r2SCAN+rVV10 gives (benzene)(1,3-cyclohexadiene)ruthenium adsorbed on Ru(0001), with a quarter layer of O in hcp hollows (2×2) (molecular adsorption, coverage 0.99 nm⁻²) (remark: not checked against measurements) an adsorption energy, negative when adsorption is favourable of -1.41 eV.

rev-vdW-DF2 gives NH2NH adsorbed on Ir(111) precovered with 11.6 F per nm² (1.03 nm² cell) a shortest N–Ir bond length between adsorbate and surface of 2.10 Å, a N-H bond length of the adsorbed species of 1.04 Å and an internal N-N bond length of the adsorbate of 1.44 Å.